Calculated properties

Q: What does PBEsol give for tetragonal WVGeSi3 in P4mm (remark: without LO-TO splitting)?
A: The top optical phonon is 400 cm⁻¹.

Q: What does EAM (force field) give for tetragonal Au2CuAl in I-4m2 (remark: doubtful: it relaxed to a cell whose proportions differ from the given one's by over 8%; without LO-TO splitting)?
A: The top optical phonon is 242 cm⁻¹.